DFT results

CoSi2 in Fm-3m, interstitial Ru
functional: r2SCAN
remark: not checked against measurements
relative formation energy of Ru (most stable site = 0) under extreme Co-rich conditions, at which a native defect forms at no energy cost: 0.00 eV
relative formation energy of Ru (most stable site = 0) under extreme Si-rich conditions, at which a native defect forms at no energy cost: 0.44 eV
formation energy relative to the most stable Ru site, at the midpoint of the chemical potential range: 0.00 eV

otherwise clean GaN(10-10), reaction AlCl3(g) + NH2* → NH(AlCl2)* + HCl(g) (exchange with a surface group; the two bonds swap partners) at a surface Ga atom, a neighbouring N bears H, 1.32 nm² cell
functional: rev-vdW-DF2//r2SCAN+rVV10
remark: not checked against measurements
E_ads before reaction (negative = bound): -2.82 eV
reaction energy ΔE, separated reactants → separated products: -1.23 eV

cyclo[CH(CH(CH3)2)CH2CH2CH(CH3)CH2CH2] adsorbed on Ru(0001)
functional: RPBE//rev-vdW-DF2
remark: the same calculation in rev-vdW-DF2 missed its lab check
adsorption energy ΔE_ads (exothermic negative): 0.60 eV
formation energy relative to CH4(g) and H2(g): 8.64 eV

clean Ge(001)-2x1, reaction AsH2C(CH3)3(g) → AsHC(CH3)3* + H* (dissociative adsorption) at the two atoms of one dimer (bare Ge and bare Ge), 2.56 nm² cell
functional: rev-vdW-DF2//r2SCAN+rVV10
remark: r2SCAN+rVV10 missed its lab check on barriers
forward reaction barrier from the adsorbed state: 0.70 eV
TS energy vs. separated reactants: -0.32 eV
reverse activation barrier Ea(rev): 1.19 eV